Calculated properties

With DFT (r2SCAN), we obtain for HfTiCo2B6 (space group Amm2) (periodic 1/1 multilayer) a mean distance from Hf to its 12 nearest neighbours of 2.431 Å.